Computed values

Q: What does optB86b-vdW give for Ga substituting for Nb in Nb2C (space group P-3m1) (1 in 18)?
A: The density of states within about 0.4 eV of the Fermi level is 0.477 states/eV per atom.

Q: What does DFT-r2SCAN give for cubic Ni<sub>2</sub>CuSb (space group Fm-3m)?
A: The density of states within about 0.4 eV of the Fermi level is 0.485 states/eV per atom.